Task: estimate the the study of a defect (r2SCAN+rVV10, against HSE06's band edges, with one trapped carrier's self-interaction removed) result for Ca on Ho's site in Ho2MgSe4 (space group Fd-3m).
Answer: E_f(defect) at EF = (EV + EC)/2 for the most favorable chemical potentials 0.61 eV

Task: estimate the the study of a defect (r2SCAN+rVV10, against HSE06's band edges, with one trapped carrier's self-interaction removed) result for P on S's site in Al2TeS2 (space group Cmc21).
Answer: E_f(defect) at EF = (EV + EC)/2 for the most favorable chemical potentials 0.35 eV

Q: What does the study of a defect (r2SCAN+rVV10, against HSE06's band edges) give for the H interstitial (H(i)) in orthorhombic cesium lanthanum zinc telluride CsLaZnTe3 (space group Cmcm, #63)?
A: The E_f(defect) at EF = (EV + EC)/2 for the most favorable chemical potentials is 1.64 eV and the formation energy of H_i⁺ at the VBM is 0.91 eV.

Q: What does the study of a defect (r2SCAN+rVV10, against HSE06's band edges) give for the H interstitial (H(i)) in 6R-lead iodide?
A: The E_f(defect) at EF = (EV + EC)/2 for the most favorable chemical potentials is 2.11 eV.

Task: estimate the the study of a defect (r2SCAN, against HSE06's band edges, with one trapped carrier's self-interaction removed) result for Li on Be's site in ZnBeS2 (space group I-42d).
Answer: E_f(defect) at EF = (EV + EC)/2 for the most favorable chemical potentials -0.09 eV

Task: estimate the the study of a defect (r2SCAN+rVV10, against HSE06's band edges) result for interstitial H in MoSeBr (space group F-43m).
Answer: E_f(defect) at EF = (EV + EC)/2 for the most favorable chemical potentials 2.17 eV and formation energy of H_i⁺ at the VBM 1.32 eV

Task: estimate the the study of a defect (r2SCAN, against HSE06's band edges) result for interstitial H in Y2ZnS4 (space group Fd-3m).
Answer: E_f(defect) at EF = (EV + EC)/2 for the most favorable chemical potentials 0.72 eV

Task: estimate the the study of a defect (r2SCAN+rVV10, against HSE06's band edges, with one trapped carrier's self-interaction removed) result for Te replacing I (Te(I)) in orthorhombic thallium iodide.
Answer: E_f(defect) at EF = (EV + EC)/2 for the most favorable chemical potentials 0.32 eV